DFT results

[DFT-r2SCAN] zinc-blende aluminum arsenide, defect pair of oxygen at the arsenic position and the hydrogen interstitial (O(As)–H(i)), charge +2, Cs symmetry, local vibrational mode: the highest of 7, mainly a stretch of O-H: anharmonic fundamental frequency in the independent-mode approximation = 3276 cm⁻¹, ν_anh(0→2) = 6309 cm⁻¹, anharmonic fundamental frequency with H replaced by D = 2429 cm⁻¹, ν(H)/ν(D) (anharmonic) = 1.349, (ν_anh − ν_harm)/ν_harm = -6.2 %